Simulation summary

* gaseous CH2FI, name: fluoroiodomethane: binary-encounter-Bethe (BEB) theory on Hartree-Fock orbitals with an ωB97M-V threshold (remark: not checked against measurements) total electron impact ionisation cross-section at 10 eV 0.0512 Å², total electron impact ionisation cross-section at 12 eV 0.779 Å², total electron impact ionisation cross-section at 15 eV 2.02 Å², total electron impact ionisation cross-section at 20 eV 3.75 Å², total electron impact ionisation cross-section at 30 eV 6.17 Å², total electron impact ionisation cross-section at 50 eV 8.00 Å²
* Cu$_{2}$O(100) with a bridging OH density of 5.6 nm⁻², as a model of the native oxide on Cu, reaction Mo(MeCp)(CO)2(NO) → C8H6MoNO3* + H* (by C-H scission; Mo(MeCp)(CO)2(NO) = dicarbonyl(methylcyclopentadienyl)(nitrosyl)molybdenum), 1.43 nm² periodic slab model: optB88-vdW//r²SCAN+rVV10 (remark: not checked against measurements) ΔE, separated reactants → adsorbed products, annealed surface -0.11 eV
* H-transfer step from adsorbed CH$_{3}$CHO to the Mo(110) surface, CH$_{3}$CHO* → CH$_{3}$CO* + H*: rev-vdW-DF2 transition-state C–H bond length for the bond being broken 1.57 angstrom, abs(ν$_{imag}$) at the TS, rigid slab 917 cm^-1, net Bader charge of the adsorbate at the transition state -1.08 e, ZPE correction to the forward barrier -0.13 eV
* am-In$_{2}$O$_{3}$, In atom (bonded to 5 O; 3.90 Å from the defect) at interstitial H (charge +1; as a hydroxyl; nearest metals In at 2.6 Å, In at 2.6 Å, In at 2.6 Å, In at 3.1 Å and In at 3.5 Å): DFT (r2SCAN) (remark: such values missed their lab check, which had only other elements; a learned potential made the glass) C_Q(¹¹⁵In) 263 MHz, EFG asymmetry parameter η 0.47
* gaseous SiH2(OEt), name: ethoxodihydridosilicon: ωB97M-V//ωB97X-D3(BJ) Si 3p AO contribution to the excess-electron MO (optimized anion) 67 %, Si 3s AO contribution to the excess-electron MO (optimized anion) 20 %, H 1s AO contribution to the excess-electron MO (optimized anion) 9 %, RMS radius of the excess-electron orbital in the relaxed anion 1.8 angstrom
* NHNH* → 2 NH* on Rh(111): harmonic transition-state theory on r²SCAN+rVV10//rev-vdW-DF2 (remark: the same calculation in rev-vdW-DF2 missed its lab check on barriers; the slab's lower magnetic state isn't used) log10 of the rate constant of the forward reaction in s⁻¹ at 200 °C 5.1, log10 of the rate constant of the forward reaction in s⁻¹ at 300 °C 6.5, log10 of the rate constant of the forward reaction in s⁻¹ at 400 °C 7.4, log10 of the site-normalized backward rate constant in s⁻¹ at unit coverages, 300 °C -9.8, log10 of the probability of reaction per surface impingement from the gas at 300 °C 0.0
* CHI⁻ + F dissociation channel of electron attachment to an isolated CHFI molecule: B2GP-PLYP-D3(BJ)//ωB97X-D3(BJ) (remark: not checked against measurements) 0 K thermochemical threshold energy 3.13 eV
* monoclinic hafnium oxide (P2$_{1}$/c, #14), $\mathrm{F_{O}}$–$\mathrm{H_{i}}$ pair, at the O site with 4 Hf neighbors (average distance 2.20 Å), spin moment 1 μB in the -1 charge state and 0 μB in the -2 charge state, with the -1 charge state in a metastable structure: hybrid DFT (HSE06) (remark: it has rearranged away from the named sites; one charge is never the lowest (negative U); the host also self-traps holes; such energies were too low in their lab check) photon energy of vertical emission on hole capture at charge -2, if radiative 4.28 eV
* Si(111):H (1 H per top Si), etch step (*Si)GeH2F + H(g) → *Si• + GeH3F(g) (H• breaking the last Ge-Si back bond, from the Ge side), lateral cell size: 1.15 nm²: rev-vdW-DF2//r²SCAN+rVV10 (remark: not checked against measurements) pre-reaction adsorption energy (negative = favorable) -0.04 eV, net energy change from isolated reactants to isolated products -0.87 eV, E(adsorbed products) − E(separated reactants) -1.12 eV, E$_{des}$ of the gaseous product 0.25 eV
* ordered Hf$_{0.5}$Zr$_{0.5}$O$_{2}$ (Pc, #7), point defect $\mathrm{H_{i}}$, polar orthorhombic phase, Hf and Zr in alternate (001) planes, charge +1, C1 symmetry, local vibrational mode: the highest of 3, mainly a stretch of O-H: PBEsol at r²SCAN's lattice mode frequency (harmonic) 3357 cm^-1
* gas-phase ion-pair formation e⁻ + GeMe3 → GeMe2⁺ + CH3⁻ + e⁻: PBE0-D3(BJ)//ωB97X-D3(BJ) (remark: not checked against measurements) 0 K thermochemical threshold energy 9.93 eV
* gas-phase reaction Ta(NEt2)5 + HF → TaF(NEt2)4 + HNEt2: r²SCAN-D4//PBE0-D3(BJ) (remark: not checked against measurements; the barrier from the reactants' complex may be much higher) apparent enthalpy barrier of the single step at 298 K, relative to infinitely separated reactants -6.8 kJ mol⁻¹
* reaction Ru(chd)(CO)3(g) + 6 Al(CH3)3(g) → RuAl6(s) + chd(g) + 3 CO(g) + 18 CH3(g), chd: 1,3-cyclohexadiene: optB88-vdW//rev-vdW-DF2 (remark: this method missed its lab check, putting depositions too far uphill) ΔE$_{el}$ for the reaction 32.84 eV, Gibbs free energy change at 200 °C for gaseous reactants and products each at 1 bar 21.62 eV, Gibbs free energy change at 300 °C for gaseous reactants and products each at 1 bar 19.63 eV, Gibbs free energy change at 400 °C for gaseous reactants and products each at 1 bar 17.67 eV
* Rh(CO)$_{2}$⁻ + F dissociation channel of electron attachment to an isolated RhF(CO)$_{2}$ molecule: CCSD(T)//ωB97X-D3(BJ) (remark: not checked against measurements) 0 K thermochemical threshold energy 2.26 eV
* Sr$_{2}$Pd$_{2}$Al (Fdd2, #43), r2SCAN-relaxed structure, c < a < b: hybrid DFT (HSE06) (ρ₀λ)_a, constant mean free path 39.5 ×10⁻¹⁶ Ω m², resistivity–mean free path product for transport along b, constant-λ approximation 22.3 ×10⁻¹⁶ Ω m², c-axis ρ₀λ figure of merit in the constant-mean-free-path approximation 42.1 ×10⁻¹⁶ Ω m², ratio λ/⟨σ⟩ of mean free path to direction-averaged conductivity (constant λ) 32.0 ×10⁻¹⁶ Ω m²
* dissociative attachment process e + CCl$_{3}$Br → Br⁻ + CCl$_{3}$ in the gas phase: CCSD(T)//ωB97X-D3(BJ) (remark: not checked against measurements) 0 K thermochemical threshold energy -1.00 eV
* clean surface of InGaZnO$_{4}$ in the amorphous phase, N atom (bonded to 2 C and Zr) of intact adsorbed ZrCp(NMe2)3, surface coverage 0.86 nm⁻²: r²SCAN+rVV10 (remark: one small patch, and a learned potential made the glass; at best metastable, as a reacted form is lower) d$_{min}$(N–C) 1.45 angstrom, longest N–C bond length 1.46 angstrom, nitrogen–zirconium bond length 2.09 angstrom, height along the surface normal, measured from the adsorbate-free slab's topmost heavy atom 1.6 angstrom
* one oxygen atom introduced into the amorphous Ta$_{75}$Si$_{25}$ structure, one simulation box, energy maximum along the lowest-barrier percolating route, surrounded by Ta at 1.95, 2.00 and 2.07 Å, before zero-point correction: RPBE on rescaled r²SCAN geometries (remark: not checked against measurements; the glass itself settled at a site, which makes this unsure; for H in metallic glasses such barriers are mostly above the measured ones; a learned potential made the glass) diffusion activation energy E$_{D}$ 1.79 eV
* beta-silicon nitride, $\mathrm{C_{Si}}$–$\mathrm{P_{Si}}$ pair, charge 0, C1 symmetry, local vibrational mode: the 4th highest of 4, in a phonon gap: DFT (r2SCAN) (remark: its lab check passed, but had no case like this; may lie within the host's longitudinal optical band) mode frequency (harmonic) 778 cm^-1
* methylated a-SiO$_{2}$ representing SiOCH, with surface densities of 2.8 nm⁻² for Si-CH$_{3}$ and 1.4 nm⁻² for OH, reaction O-H* + Ru(EtCp)(NC4H4) → O-Ru(EtCp)* + pyrrole (Ru(EtCp)(NC4H4) = (ethylcyclopentadienyl)(pyrrolyl)ruthenium), at a gas pressure of 10 Pa, in a 1.45 nm² simulation cell: transition-state theory on ωB97M-V//r²SCAN+rVV10 (remark: r2SCAN+rVV10 missed its lab check on sticking probabilities; one patch of a glass that a learned potential made; the slab may have a lower form) log10 of the net turnover frequency in s⁻¹ at 150 °C, neglecting competing reactions -10.4, log10 of the net turnover frequency in s⁻¹ at 250 °C, neglecting competing reactions -7.8, log10 of the net turnover frequency in s⁻¹ at 350 °C, neglecting competing reactions -6.0, log10 of the net turnover frequency in s⁻¹ at 450 °C, neglecting competing reactions -5.0
* isolated slab with 2 metal-atom layers built from bulk P42/nmc ZrO$_{2}$ in the (101) orientation, hkl in the 3.6 × 3.6 × 5.2 Å cell setting, O → 2 F substitution at a coverage of 4 per 45 Å² on each surface: r²SCAN+rVV10 (remark: not checked against measurements) ΔE$_{bulk}$ of the parent phase relative to the m-phase (P21/c) 60.9 meV per cation
* O/TiN(100) with 11.2 O atoms nm⁻² adsorbed on the originally clean surface, removal of one surface atom as TiO2(g), in-plane supercell area: 0.71 nm2: RPBE//r²SCAN+rVV10 (remark: not checked against measurements; a rebuilt layer, which a real surface needn't reach; an upper bound; the slab may be too thin) minimum removal energy over the sites sampled, any ligands coming from the surface 6.96 eV
* tungsten disilicide (WSi$_{2}$) (I4/mmm, #139), C11b phase, tensile loading in the [001] direction with the other stresses relaxed, hydrostatic pressure fixed at 8 GPa, stress and strain measured from the hydrostatically loaded state: DFT (r2SCAN) (remark: past the first instability in r2SCAN) volume change at 10% tensile strain 6.1 %, volume change at 12.5% tensile strain 7.6 %, volume change at 15% tensile strain 9.0 %, volume change at 17.5% tensile strain 10.5 %, volume change at 20% tensile strain 12.1 %, volume change at 22.5% tensile strain 13.3 %
* polar orthorhombic (Pca21) Hf0.5Zr0.5O2 with uncompensated vacancies on 3.12% of the O sites, (111) film at 0% biaxial strain, one quasi-random Hf16Zr16O62 cell, single domain, axis 1 the long one and 3 along the polarization as counted from fluorite: DFT (LDA) (remark: not checked against measurements) elastic stiffness constant C$_{44}$ 91 GPa, elastic stiffness constant C$_{55}$ 98 GPa, elastic stiffness constant C$_{66}$ 137 GPa